DFT results

[rev-vdW-DF2] atomic S on the ferromagnetically ordered Ni(100) surface, lowest-energy site at a coverage of 1.8 S/nm²: smallest of the three sulfur vibration frequencies in the rigid-lattice approximation = 239 cm⁻¹, ν_mid(S) (middle of 3 modes, fixed host) = 247 cm⁻¹, wavenumber ν̃ of the highest of three localised sulfur vibrations in a static lattice = 283 cm⁻¹